Calculated properties

Within DFT-PBEsol, HfZrTa2Si2 [Cm, No. 8] is found to have a bulk modulus B0 of 180 GPa. Zr2SSeTe2 [Imm2, No. 44] was studied in DFT-PBEsol, where its bulk modulus B0 equals 35 GPa. Within MACE-MPA-0 (machine-learned potential), Cs2SiCl6 [Fm-3m] is found to have a bulk modulus B0 of 8 GPa. Within PET-OMAD-S (machine-learned potential), In4AlAs5 [R3m, No. 160] is found to have a bulk modulus B0 of 55 GPa. Within PET-OMat-S (machine-learned potential), ScZn2GaAl [Imm2, No. 44] is found to have a bulk modulus B0 of 80 GPa. BeInAlTe4 [I-4] was studied in MACE-MPA-0 (machine-learned potential), where its bulk modulus B0 equals 36 GPa. Cu2SiS3 [Imm2, No. 44] was studied in HSEsol, where its bulk modulus B0 equals 91 GPa. Within DFT-PBEsol, YScTa [I4mm, No. 107] is found to have a bulk modulus B0 of 69 GPa. Co3RhAs4 [Pm, No. 6] was studied in PET-OMat-S (machine-learned potential), where its bulk modulus B0 equals 153 GPa. Na2Li4AcScP4 [C2/m, No. 12] was studied in PET-OMat-S (machine-learned potential), where its bulk modulus B0 equals 43 GPa. Within DFT-PBEsol, BaIn2Te2Se2 [C2, No. 5] is found to have a bulk modulus B0 of 26 GPa. Within PET-OMat-S (machine-learned potential), LaCd2HgSi [I4mm, No. 107] is found to have a bulk modulus B0 of 66 GPa.